Simulation summary

substitutional CO on the S site in freestanding single-layer 1T-HfS2 by r²SCAN+rVV10 (remark: the same atoms are lower as another defect; a lower bound, as the guest's own compounds aren't counted; not checked against measurements) → E_f(q=0) under Hf-rich conditions with graphite and O2 gas as the C and O references -1.06 eV, E_f(q=0) under S-rich conditions with graphite and O2 gas as the C and O references 1.54 eV
substitutional F on the S site in a freestanding puckered SnS monolayer by HSE06 (remark: a lower bound, as the guest's own compounds aren't counted; not checked against measurements) → formation energy of the neutral defect under Sn-rich conditions, with μ_F referenced to F2 gas -2.03 eV, formation energy of the neutral defect under S-rich conditions, with μ_F referenced to F2 gas -1.22 eV
fluorine occupying one sulfur site in a single layer of 2H-WS2 in vacuum with both in-plane lattice constants expanded by 2% by HSE06 (remark: not checked against measurements) → neutral formation energy with elemental references F2 gas and α-sulfur 0.14 eV
Pt_Se point defect in suspended monolayer InSe by rev-vdW-DF2 (remark: not checked against measurements) → E_f(q=0) relative to fcc Pt and solid Se 2.10 eV
CH2 on N's site in free-standing monolayer h-BN by rev-vdW-DF2 (remark: the same atoms are lower as another defect; a lower bound, as the guest's own compounds aren't counted; not checked against measurements) → E_f(q=0) under B-rich conditions with graphite and H2 gas as the C and H references 2.17 eV, E_f(q=0) under N-rich conditions with graphite and H2 gas as the C and H references 4.72 eV
Fe_Zr in free-standing monolayer 1T-ZrS2 by rev-vdW-DF2 (remark: not checked against measurements) → formation energy when neutral (from bcc Fe and hcp Zr) 5.19 eV
substitutional CH on the Se site in freestanding single-layer 1T-ZrSe2 by rev-vdW-DF2 (remark: depends on the cell's size; not checked against measurements) → formation energy when neutral (from graphite, H2 gas and solid Se) 2.64 eV
an adatom of In on free-standing monolayer 1T-PtS2 by HSE06 (remark: a hybrid suits the metal reservoir poorly; not checked against measurements) → ΔE_f (q = 0, solid In reference) 0.79 eV
Ti on W's site in free-standing monolayer WSe2 (2H) under 2% biaxial compression by rev-vdW-DF2 (remark: a lower bound, as the guest's own compounds aren't counted; not checked against measurements) → zero-charge defect formation energy, tungsten-rich growth conditions, bulk hcp Ti as reference phase -0.54 eV, zero-charge defect formation energy, selenium-rich growth conditions, bulk hcp Ti as reference phase -1.98 eV
atomic nickel adsorbed on a freestanding buckled honeycomb monolayer of antimony by HSE06 (remark: a hybrid suits the metal reservoir poorly; not checked against measurements) → E_form (neutral, fcc Ni reference) 0.73 eV
single-atom Al adsorbate on free-standing puckered GeSe monolayer by HSE06 (remark: the same atoms are lower as another defect; not checked against measurements) → E_form (neutral, fcc Al reference) 1.63 eV
adatom of vanadium on free-standing monolayer 2H-MoS2 by r²SCAN+rVV10 (remark: not checked against measurements) → E_form (neutral, bcc V reference) 2.46 eV
H-adatom-decorated Mn_Mo in isolated 1L 2H-MoTe2 by rev-vdW-DF2 (remark: the same atoms are lower as another defect; its spin or shape changed in this method; not checked against measurements) → formation energy when neutral (from α-Mn, H2 gas and bcc Mo) 2.02 eV
an adatom of Cl on free-standing monolayer 2H-WTe2 by r²SCAN+rVV10 (remark: not checked against measurements) → zero-charge defect formation energy, Cl2 gas reservoir -0.09 eV